We ran G0W0 with spin-orbit coupling on SrHBr [P4/nmm] and found that its computed band gap is 6.13 eV.
We ran DFT-HSE06 on LiIn2SbSe2 [I-4m2] and found that its computed band gap is 0.80 eV.
When NaPa3O8 [C2/m] is calculated with DFT-HSE06, the computed band gap is 4.70 eV.
When Na5Ir2(HF2)F10 [C2] (spin polarisation off) is calculated with DFT-r2SCAN, the computed band gap is 2.13 eV.
We ran DFT-HSE06 on double perovskite Pb2ScSbO6 and found that its computed band gap is 3.89 eV.
We ran DFT-HSE06 on Li4AuN [R-3m] and found that its computed band gap is 0.33 eV.
We ran DFT-r2SCAN on Mg2Zr2Se2S3 [P-3m1] and found that its computed band gap is 0.00 eV.
When potassium palladium oxide (KPd2O3) [R-3m] is calculated with DFT-r2SCAN, the computed band gap is 0.64 eV.